Pb2BiTaO6 (R-3, #148)
functional: LDA
mean atomic volume: 14.5 Å³/atom

SnW2S3Se3, atomically thin sheet
functional: rVV10
remark: doubtful
electron work function: 5.66 eV